Computed values

La2RuNi3Si4 [P-4m2], Cu substituting for Ni (4-fold site), 8.33% Cu by PBEsol → average DOS within approximately ±0.4 eV of the Fermi level 0.522 states/eV per atom
RuPt4Pd3 [I4/mmm, tetragonal], neutral C in an interstitial position (C_i), 32-atom supercell by PBEsol → average DOS within approximately ±0.4 eV of the Fermi level 1.345 states/eV per atom
Sc2HfN3 [P-3m1, trigonal], substitutional C on the N site (C_N) (next to 3 Hf and 3 Sc), substitution level 1/12 by r2SCAN+SOC → average DOS within approximately ±0.4 eV of the Fermi level 0.155 states/eV per atom
MnNi3Se4 [P-43m, cubic], substitutional S on the Se site (S_Se), substitution level 1/16 by r2SCAN (remark: doubtful: the average over energy may be far from the value at the Fermi level itself, and can even change the other way) → average DOS within approximately ±0.4 eV of the Fermi level 0.616 states/eV per atom
ZrNb2CN2 [P-3m1, trigonal] by HSE03+SOC → average DOS within approximately ±0.4 eV of the Fermi level 0.324 states/eV per atom
Mn2Fe2Ni3 [I4mm], Cu substituting for Ni (next to 4 Mn and 8 Ni), 6.67% Cu by PBEsol (remark: doubtful) → average DOS within approximately ±0.4 eV of the Fermi level 1.181 states/eV per atom, spin polarisation in the vicinity of the Fermi level 6.85 %, net spin magnetic moment per cell 24.01 Bohr magnetons, highest spin magnetic moment among all atomic sites 2.472 Bohr magnetons
BaNi4O8 [R-3m, rhombohedral], substitutional Co on the Ni site (Co_Ni) (site 1 of 2), x_Co = 6.25% by r2SCAN → average DOS within approximately ±0.4 eV of the Fermi level 0.463 states/eV per atom, spin polarisation in the vicinity of the Fermi level 87.43 %, net spin magnetic moment per cell 7 Bohr magnetons, highest spin magnetic moment among all atomic sites 1.063 Bohr magnetons
CaY2AlO [P4/mmm, tetragonal] by LDA → average DOS within approximately ±0.4 eV of the Fermi level 0.406 states/eV per atom, isotropic shear modulus μ (Hill approximation) 60.13 GPa, aggregate Young's modulus Y (VRH) 146.2 GPa, C11 176.5 GPa, C12 52.58 GPa, C13 40.58 GPa
PdAu3Ag5Sn3 [P3m1, trigonal] by MS0 → average DOS within approximately ±0.4 eV of the Fermi level 0.333 states/eV per atom
Y5ZrSb6 [C2/m, monoclinic], neutral Y vacancy (V_Y) (site 1 of 3), 36-atom supercell by r2SCAN → average DOS within approximately ±0.4 eV of the Fermi level 0.200 states/eV per atom
shandite-type Co3Sn2S2, neutral Sn vacancy (V_Sn) (8-fold site), 28-atom supercell by MS2 → average DOS within approximately ±0.4 eV of the Fermi level 0.385 states/eV per atom, spin polarisation in the vicinity of the Fermi level 9.70 %, net spin magnetic moment per cell 11.88 Bohr magnetons, highest spin magnetic moment among all atomic sites 1.141 Bohr magnetons
Ni3CuAl4 [Im-3m] by LDA → average DOS within approximately ±0.4 eV of the Fermi level 0.339 states/eV per atom